Computed values

When MnNiPdO6 in P312 is calculated with DFT (PBEsol) (remark: doubtful: it includes the strain energy of another functional's geometry), the mixing energy relative to MnPd2O6 and MnNi2O6 in the P-31m structure is 6.897 meV per atom.